* PdNi(101̄0) surface (R3̄m), 3.8 Å film: PW91 (remark: doubtful: it includes the strain energy of another functional's geometry) surface energy 1.8 J/m^2